Computed values

DFT-PBEsol gives the Li_i⁰ defect in Sr2MgH6 (space group P-3m1) (pure-element reservoirs, 27-atom supercell) a ΔE_f of 0.72 eV.
DFT-PBEsol predicts that the B_i⁰ defect in hexagonal TaB2 (supercell of 24 atoms, under boron-rich conditions) (remark: doubtful) has a ΔE_f of 6.33 eV.
DFT (LDA) gives the Sn_i⁰ defect in SnSb2Te4 (space group R-3m) (pure-element reservoirs, 28-atom supercell) (remark: doubtful: it includes the strain energy of another functional's geometry) a ΔE_f of 1.36 eV.
DFT-r2SCAN gives the V_Ge⁰ defect (site 1 of 2) in CuGaGe2O6 (space group R3) (pure-element reservoirs, 40-atom supercell) (remark: doubtful: it includes the strain energy of another functional's geometry) a ΔE_f of 1.86 eV.